Simulation summary

crystal  symmetry  method  calculated E$_{gap}$ [eV]
GeSiTe$_{3}$  #14  r²SCAN+rVV10  0.66